vdW-DF-cx run on BaHOCl (Pnma), (010) surface, 4.8 Å film finished: electron affinity = 0.77 eV
HSE12s run on dibarium silicide (Ba2Si) (Pnma, No. 62), (001) surface plane, 14.9 Å thick film finished: electron affinity = 1.83 eV
rVV10 run on PH4I (P4/nmm, No. 129), free-standing 2D crystal, 1L finished: electron affinity = 2.46 eV
r²SCAN+rVV10 run on (11-20)-oriented RhCaSb2 surface (R3m, No. 160), 8.5 Å thick film finished: electron affinity = 3.90 eV